Computed values

* ordered Hf₀.₅Zr₀.₅O₂ (space group P1̄), Al interstitial defect, chemically ordered alloy: r2SCAN meta-GGA distance between Al and its nearest neighbor O in the +3 charge state 1.79 Å, distance between Al and its nearest neighbor O in the +1 charge state 1.77 Å